Computed values

Calculations on Co₂As₂O₅ (P1̄, No. 2) with PBEsol+DMFT at 600 K yield a DMFT fractional weight of one magnetic ion species in the states at the poorer gap edge of 8 %.